Computed values

* CaCs₂Cl₄ (I4/mmm): r²SCAN calculated band gap 5.8 eV
* Mn2PtGe (P4/mmm): AM05 net spin moment 1.3 μ_B/atom
* Lu₂Ba₃S₆ (I4/mmm): r2SCAN+D3(BJ)-ATM static k value 21
* Ga₃AlTeSe₂S (Pm): HSE06+D3(BJ) electron band mass 0.29 m_0